{"compound": "trigonal LiCaLaHf3O9", "space_group": "P3m1, #156", "method": "PBE", "formation enthalpy [eV per atom]": -3.2}
{"compound": "trigonal FePtNi", "space_group": "P3m1, #156", "system": "-1% biaxial strain in the (0001) plane", "method": "PBEsol", "lattice parameter a [angstrom]": 2.614, "cell length c [angstrom]": 6.289, "D_calc [g/cm3]": 13.81, "average nearest-neighbour interatomic distance [angstrom]": 2.504, "d_min(Ni–first shell) [angstrom]": 2.449, "distance from nickel to the furthest atom in its first coordination sphere [angstrom]": 2.662}
{"compound": "tetragonal ordered Sn0.1Si0.4Ge0.5", "space_group": "I-4, #82", "method": "GW (G0W0@PBE)", "computed lowest direct bandgap [eV]": 1.557}
{"compound": "trigonal SnSeTe", "space_group": "P3m1, #156", "method": "LDA", "density of states N(E) averaged over approximately EF ± 0.2 eV [states/eV per atom]": 0.513, "average Fermi velocity [10⁵ m/s]": 7.460}
{"compound": "cubic dicopper oxide (Cu2O)", "space_group": "Pn-3m, #224", "system": "+3% biaxial strain in the (111) plane", "method": "PBE0", "computed lowest direct bandgap [eV]": 2.642, "observed": "unstrained Cu2O (Pn-3m): band gap = 2.17 eV (0 K)"}
{"compound": "2H-gallium monophosphide", "system": "+2.4% uniaxial strain along [11-20], other dimensions held", "method": "PBE", "remark": "doubtful", "static relative permittivity": 13, "observed": "unstrained GaP (zincblende, F-43m): static permittivity = 11.1 (300 K)"}
{"compound": "TiCrAlC", "space_group": "P-6m2", "system": "P3m1 order with 0% unlike pairs", "method": "LDA", "remark": "doubtful: it includes the strain energy of another functional's geometry", "configurational energy (P63mc ordering taken as zero) [meV/atom]": 35.84}
{"compound": "tetragonal KLaHf2O6", "space_group": "P4/mmm, #123", "method": "HSEsol", "computed lowest direct bandgap [eV]": 5.130}
{"compound": "rhombohedral CaSm", "space_group": "R-3m, #166", "method": "PBEsol", "net spin moment [μB per atom]": 3.3}
{"compound": "monoclinic ordered Ge1.5Si1.5N4", "space_group": "Pm, #6", "method": "PBEsol", "computed energy gap [eV]": 3.1}
{"compound": "tetragonal B2S2Te", "space_group": "I41md, #109", "method": "PBE", "formation enthalpy [eV per atom]": -0.1}
{"compound": "hexagonal aluminium sulphide (Al2S3)", "space_group": "P61, #169", "system": "at 2 GPa", "method": "LDA", "directionally averaged hole effective mass (harmonic mean) [m₀]": 0.668}